Simulation summary

With r²SCAN+D3(BJ)-ATM, we obtain for a (10$\bar{1}$0)-oriented trigonal CdZn$_{2}$Se$_{3}$ surface (space group P31m) (6.1-Å-thick slab) a surface energy γ of 0.47 J m-2.